First-principles data

AgScCs2H6 in Fm-3m, no. 225 was studied in PBEsol (remark: doubtful), where its hole mass (harmonic mean over directions) equals 0.966 m_e.